| Compound | Space group | Functional | Volume per atom [Å^3/atom] |
|---|---|---|---|
| tetragonal WIr2Al | #123 | PET-MAD-S 1.6 (machine-learned potential) | 14.2 |